compound; symmetry; case; theory; remark; result
orthorhombic CeMnH4 (cerium manganese hydride); No. 63; -; DFT (r2SCAN); -; volume per atom 9 Å³/atom
orthorhombic As1 Te1 Zr1; No. 71; -; DFT (r2SCAN); -; "ρ 6.74 g/cm³; energy relative to competing phases -4 meV/atom; atomization energy per atom 4.63 eV atom⁻¹; DOS at EF 0.12 per eV per atom"
WMoO4; P-1; -; HSEsol; -; volume per atom 11 Å³/atom
wurtzite lithium iodide; -; -; the relaxation of a second structure type (r²SCAN+rVV10); -; "Eg(rock salt) − Eg(starting phase) at the DFT level -0.07 eV; relative volume change on going to the rocksalt phase -17.4 %"
BaTi6O13; P-1; -; r²SCAN+U; -; "modulus of rigidity (G) 71 GPa; Young's modulus 183 GPa"
orthorhombic SrRhGe2 (strontium rhodium germanide); No. 63; -; DFT (r2SCAN); -; "modulus of rigidity (G) 23 GPa; Young's modulus 63 GPa"
cubic Ba3Ir4Ga4 intermetallic; No. 217; -; DFT (r2SCAN); -; calculated band gap Eg 0.0 eV
Magnéli phase V5O9; -; -; DFT (r2SCAN); -; "ρ 4.74 g/cm³; energy relative to competing phases -1 meV/atom; atomization energy per atom 6.16 eV atom⁻¹"
hexagonal Laves phase WBe2; -; -; DFT (r2SCAN); -; bulk modulus B 228 GPa
cubic zinc fluorozirconate; -; -; DFT (r2SCAN); -; total magnetic moment per atom 0.0 Bohr magnetons per atom
monoclinic La3Al5TaO14 (lanthanum aluminum tantalum oxide); No. 5; -; DFT (r2SCAN); the magnetic order is undecided; "max. atomic moment 0.33 Bohr magnetons; magnetic polarization J 0.04 T; lowest energy among non-FM spin configurations, referenced to FM 0.0 meV per magnetic atom"
orthorhombic P2O3F4 (difluorophosphoric anhydride); No. 54; (001) surface plane; r²SCAN+rVV10; -; surface energy per unit area 0.2 J/m2
tetragonal Sr3Ni2Cu4P6 (strontium nickel copper phosphide); No. 139; -; DFT (r2SCAN); -; "ρ 5.33 g/cm³; energy relative to competing phases 20 meV/atom; atomization energy per atom 4.10 eV atom⁻¹; DOS at EF 0.30 per eV per atom"
monoclinic CsLiCd3O4 (cesium lithium cadmium oxide); No. 8; -; the RPA on the volume (on r²SCAN's orbitals); -; equilibrium volume V0 within the random phase approximation (RPA) 15.94 Å³/atom
tetragonal MnNiAl2 intermetallic; No. 123; -; DFT (r2SCAN); -; volume per atom 13 Å³/atom
Fe2O(BO3); P21/c; -; derived from the RPA on the spins' coupling (on r²SCAN+U's orbitals); -; RPA energy of the ferromagnetic state relative to the most stable antiparallel order 46 meV per magnetic atom
monoclinic O5 P1 W1; No. 15; -; r²SCAN+U; -; enthalpy of formation -2.3 eV atom⁻¹
K2Cu3Ge5O14; P-1; -; r²SCAN+U; -; "ρ 4.37 g/cm³; energy relative to competing phases 16 meV/atom"
ZnSb2O6; P42/mnm; (110) surface; DFT (r2SCAN); -; surface energy per unit area 1.2 J/m2
defect chalcopyrite CdGa2S4; I-4; (211) surface; r²SCAN+rVV10; -; surface energy per unit area 0.7 J/m2
Au2ZnGa2; P63/mmc; (0001) surface; DFT (r2SCAN); -; surface energy per unit area 0.8 J/m2
orthorhombic CsPr2Ag3Te5 (cesium praseodymium silver telluride); No. 63; -; r²SCAN+rVV10; -; "ρ 6.45 g/cm³; energy relative to competing phases -12 meV/atom"
Mg8V5O16; P1; -; r²SCAN+U; -; volume per atom 10 Å³/atom
monoclinic As3 Cd2 Ge2 P1; No. 5; -; an optimally tuned hybrid with spin-orbit coupling; -; calculated band gap Eg 0.7 eV
cubic Th3As4 (thorium arsenide); No. 220; -; DFT (r2SCAN); -; total magnetic moment per atom 0.0 Bohr magnetons per atom
trigonal BaZnO2 (barium zinc oxide); No. 152; -; DFT (r2SCAN); -; total magnetic moment per atom 0.0 Bohr magnetons per atom
hexagonal dirubidium hexafluoromanganate; -; -; r²SCAN+U; -; bulk modulus B 26 GPa
TaVGa; Imma; -; DFT (r2SCAN); -; volume per atom 15 Å³/atom
tetragonal BaV4O9 (barium vanadium oxide); No. 85; double counting: following, bands: r2scan, kelvin: 600; r²SCAN+DMFT at 600 K; -; magnetic-ion character at the poorer band edge in DMFT, set to 0 if gapless or if a wide band determines the gap 84 %
Ga2TiO5; Cmcm; -; DFT (r2SCAN); -; "modulus of rigidity (G) 72 GPa; Young's modulus 193 GPa"
orthorhombic Pd7Se4 (palladium selenide); No. 18; -; DFT (r2SCAN); -; total magnetic moment per atom 0.0 Bohr magnetons per atom
orthorhombic Fe5Co6Ge (iron cobalt germanide); No. 71; -; DFT (r2SCAN); -; bulk modulus B 197 GPa